## Sn2GeSiO8 [I-4, no. 82]
HSE06 results
computed band gap: 3.41 eV

## Pb3Hf2TiO9 [P4/mmm, no. 123], at a pressure of 4 GPa
r2SCANh results
computed band gap: 2.79 eV

## WMoTe4 [P-6m2]
GW (G0W0 from PBE) results
computed band gap: 1.03 eV

## Pb3S2Se [P-3m1], +1.6% biaxial strain in the (0001) plane
HSE06 results
computed band gap: 0.31 eV

## GeBi3SbTe7 [P3m1, no. 156]
PBE results
computed band gap: 0.35 eV

## Mg2ZnO3 [P-3m1, no. 164], ε_[1-100] = +1.6%, uniaxial
HSE06@PBE results
computed band gap: 4.91 eV

## In3GaN4 [P3m1, no. 156]
HSE06 results
computed band gap: 0.85 eV

## β-Ge3N4 [P6_3/m, no. 176], ε_[1-100] = +2.25%, uniaxial
B3LYP results
computed band gap: 3.88 eV

## Nb3Ru2Al7 [Fmmm], -1.5% biaxial strain in the (100) plane, other dimensions held
LDA+SOC results
computed band gap: 0.00 eV

## In3GaAl2Sb6 [P-4m2, no. 115]
PBEsol results
computed band gap: 0.19 eV

## PbTi2SiO8 [P3m1]
PBEsol0 results
computed band gap: 3.98 eV

## Mg4SnZnO6 [P2/m, no. 10], at a pressure of 4 GPa
HSE06@PBE results
computed band gap: 1.39 eV

## MgCdSn2O6 [R3], at 5 GPa
PBEsol results
computed band gap: 1.85 eV

## CaCO3 [Pnma, no. 62], (001)-plane biaxial strain: -1.6%
AM05 results
computed band gap: 4.67 eV

## CsKHCl [P4mm], +1.2% uniaxial strain along [001]
GW (G0W0 from PBE) results
computed band gap: 5.24 eV

## PbCdI4 [P3m1, no. 156], (0001)-plane biaxial strain: +3.6%
PBE+D3(BJ) results
computed band gap: 1.97 eV